Calculated properties

trigonal LiTi₃S₆ [#164] by r2SCAN+rVV10 → reflectivity (450 nm) 28 %, reflectivity (550 nm) 38 %, reflectivity (633 nm) 42 %, reflectivity (650 nm) 40 %
orthorhombic YbRu₂Al₁₀ [#63] by DFT (r2SCAN) → reflectivity (450 nm) 58 %, reflectivity (550 nm) 57 %, reflectivity (633 nm) 56 %, reflectivity (650 nm) 56 %
monoclinic HfCu₂Au₈ [#12] by DFT (r2SCAN) → reflectivity (450 nm) 57 %, reflectivity (550 nm) 58 %, reflectivity (633 nm) 65 %, reflectivity (650 nm) 66 %
BaMoFeP2 [I-4m2] by DFT (r2SCAN) → reflectivity (450 nm) 44 %, reflectivity (550 nm) 41 %, reflectivity (633 nm) 40 %, reflectivity (650 nm) 41 %